* ZnSe, Ga substitutional on Zn (GaZn), charge +1, no free-carrier scattering, 1e20 defects/cm³: HSE06 (partly with r2SCAN force constants) + T-matrix and Boltzmann transport (remark: the same calculation in r2SCAN missed its lab check on dopants that give free carriers; the defect's scattering is probably a little low) reduction of the lattice thermal conductivity at 300 K 7.0 %, added thermal resistivity at 300 K 4.3 m K/kW
* bare Co(0001) surface, recoil ejection of Co from the surface, kick along the outward normal to the Co atom, which has 9 Co-Co bonds to the surface and is outermost, 0.63 nm² cell at 0 K, one trajectory after a recoil of 6.708 eV: r2SCAN molecular dynamics kinetic energy of the Co along the normal (at 108.7 fs) 1.03 eV, kinetic energy of the Co along the normal (at 140.84 fs) 0.69 eV, kinetic energy of the Co along the normal (at 175.39 fs) 0.52 eV
* amorphous phase of In-Ga-Zn-O with 2:3:1 cation stoichiometry, O atom (bonded to 2 Ga; 3.41 Å from the defect) at interstitial H (charge -1; as a hydroxyl; nearest metals Ga at 2.5 Å, In at 2.7 Å, In at 2.8 Å, In at 3.0 Å and Ga at 3.0 Å): LAK on r2SCAN geometries (remark: such values missed their lab check; a learned potential made the glass; it may ionize in a larger cell; metals trap two of the electrons, and in HSE06 such forms are almost never as stable as charge +1) quadrupole coupling C_Q of ¹⁷O -5.35 MHz
* hfac⁻ formation by DEA to gaseous SiCl3(1,1,1,5,5,5-hexafluoropentane-2,4-dionato), with SiCl3 as the neutral co-fragment, hfac: hexafluoroacetylacetonato: ωB97M-V//ωB97X-D3(BJ) (remark: not checked against measurements) thermochemical threshold energy at 0 K 0.29 eV
* tetragonal PbTiO3 (P4mm), Ag on Pb's site: r2SCAN with HSE06 band edges + a polaron self-interaction correction (remark: a charge may not be stable; this method missed its lab check on levels) zero phonon line (electron capture at charge 0) 2.52 eV, relaxation energy (electron capture at charge 0) 1.47 eV, mean phonon energy (electron capture at charge 0) 44 meV, lower bound on the Huang Rhys factor (electron capture at charge 0) 33.2, classical barrier to nonradiative capture (electron capture at charge 0) 0.19 eV, emission width at 300 K (electron capture at charge 0) 0.72 eV
* clean rutile-type GeO2(110), etch step CH2F2(g) → CH2F (on 1 O) + F (on 1 Ge) (CH2F2 breaking its C-F bond), 1.07 nm² cell: r2SCAN+rVV10 (remark: sensitive to the slab's thickness; charges from the smooth valence density) Bader charge of the reacting Ge atom at the transition state 2.58 e, Bader charge of the reacting O atom at the transition state -1.20 e, Bader charge of the reacting C atom at the transition state 0.80 e, Bader charge of the reacting F atom at the transition state -0.68 e
* atomic O on the Si-terminated C49-TiSi2(021) surface, axes a < c < b, the most weakly bound atom of an adsorbed layer of 9.8 O atoms/nm² (8 per cell), with the others left on the surface, most stable site: rev-vdW-DF2 (remark: the real surface would probably be partly covered by its own adatoms; the layer reconstructs the surface, and other reconstructions may be lower) largest displacement of a host atom (in the cell, from all its O atoms together) 1.53 Å, strain energy of the host lattice (in the cell, from all its O atoms together) 5.37 eV
* a Si dangling bond (backed by two N and one O) near the interface of Si2N2O on Si(001), 3.4 Å into the amorphous Si2N2O from interface 2, total charge 0, reaction: Si• + HF → Si-F + H: r2SCAN + transition-state theory with a kT/h prefactor (remark: one path at one site in one model; the released atom ends up bonded, not free; an end point may not be fully relaxed; more than one step, with one saddle converged; not checked against measurements) log10 of the zero-point-corrected reverse rate per second (at 125 °C) -12.9, log10 of the zero-point-corrected reverse rate per second (at 400 °C) -2.1